We ran HSE on Ti3ReAu2 [P4/mmm] and found that its softest optical mode frequency at q = 0 (negative if unstable) is 64.46 cm^-1.

We ran GGA-PBEsol on MoCuZn [P4mm] and found that its softest optical mode frequency at q = 0 (negative if unstable) is 77.52 cm^-1, its 300 K lattice-scattering resistivity in the basal plane is 11.73 μΩ cm, its c-axis electron-phonon resistivity at 300 K is 25.17 μΩ cm, its total EPC strength λ is 0.502 and its electronic mean free path ℓ at 300 K is 7.862 nm.

We ran HISS on 4H-elemental silver and found that its softest optical mode frequency at q = 0 (negative if unstable) is 44.70 cm^-1.

We ran SevenNet-l3i5 (machine-learned potential) on Ir2Cu3Al3 [P-62m] and found that its softest optical mode frequency at q = 0 (negative if unstable) is 34.29 cm^-1.

When Pd2Mg3 [P-3m1] is calculated with GGA-PBEsol, the softest optical mode frequency at q = 0 (negative if unstable) is 113.9 cm^-1.

When Sr2Bi3 [Immm] is calculated with GGA-PBEsol, the softest optical mode frequency at q = 0 (negative if unstable) is 38.18 cm^-1.

We ran SevenNet-l3i5 (machine-learned potential) on YAuAl2 [Cmcm] and found that its softest optical mode frequency at q = 0 (negative if unstable) is 61.79 cm^-1.

When In2AlN3 [P-3m1] (at 6 GPa) is calculated with GGA-PBEsol, the softest optical mode frequency at q = 0 (negative if unstable) is 119.7 cm^-1, the κl,avg (300 K) is 11.64 W m-1 K-1, the lattice contribution to the thermal conductivity normal to the c axis at 300 K is 11.18 W m-1 K-1, the lattice thermal conductivity κL along c at 300 K is 12.54 W m-1 K-1 and the lattice thermal conductivity (κxx + κyy + κzz)/3 at 300 K with one isotope per element is 11.65 W m-1 K-1.

We ran GGA-PBEsol on MoCu2 [R-3m] and found that its softest optical mode frequency at q = 0 (negative if unstable) is 105.1 cm^-1.

We ran r²SCAN on InGaZnO4 [R3m] and found that its softest optical mode frequency at q = 0 (negative if unstable) is 90.06 cm^-1, its κl,avg (300 K) is 22.30 W m-1 K-1, its lattice contribution to the thermal conductivity normal to the c axis at 300 K is 24.77 W m-1 K-1, its lattice thermal conductivity κL along c at 300 K is 17.35 W m-1 K-1 and its lattice thermal conductivity (κxx + κyy + κzz)/3 at 300 K with one isotope per element is 22.77 W m-1 K-1.

When CsRb2Ir3S6 [Cm] (+1% biaxial strain in the (001) plane) is calculated with r²SCAN, the softest optical mode frequency at q = 0 (negative if unstable) is 71.52 cm^-1.

We ran EAM (force field) on hcp ruthenium metal [P63/mmc] (+3% uniaxial strain along [11-20], other dimensions held) and found that its softest optical mode frequency at q = 0 (negative if unstable) is 173.0 cm^-1.

We ran r²SCAN on Hf5Cr [P4/mmm] and found that its softest optical mode frequency at q = 0 (negative if unstable) is 55.14 cm^-1.

We ran PET-MAD-S 1.6 (machine-learned potential) on ordered In0.5Ga0.5Sb0.75As0.25 [P3m1] (+3% biaxial strain in the (0001) plane) and found that its softest optical mode frequency at q = 0 (negative if unstable) is 32.77 cm^-1.

We ran PBEsol+D3(BJ) on CNH6F [R3m] (+0.5% biaxial strain in the (0001) plane) and found that its softest optical mode frequency at q = 0 (negative if unstable) is 142.5 cm^-1.

When Ag2Co5 [I4/mmm] is calculated with MACE-MPA-0 (machine-learned potential), the softest optical mode frequency at q = 0 (negative if unstable) is 59.80 cm^-1.